Calculated properties

When CdZnSSe [#8] (-0.5% biaxial strain parallel to (001)) is calculated with DFT-PBEsol (remark: doubtful), the static relative permittivity is 9.9.
When CaP2N4 [#9] is calculated with DFT-r2SCAN, the static relative permittivity is 11.2.
When Al2GaIn5O12 [#1] (+3% biaxial strain parallel to (100)) is calculated with DFT-r2SCAN, the static relative permittivity is 13.0.
When CuCsC2 [#131] is calculated with DFT-PBEsol, the static relative permittivity is 7.3.